Task: estimate the r²SCAN result for NaSr2AlP3 (C2/m) (at 300 K).
Answer: κL 1.2 W/m-K, isotopically pure lattice thermal conductivity 1.2 W/m-K, lattice thermal conductivity κL for 100 nm grains 0.93 W/m-K, lattice contribution to the thermal diffusivity 0.75 mm²/s, CV 1.58 MJ/(m³ K) and anharmonic linewidth/frequency (heat-capacity-weighted, %) 3.5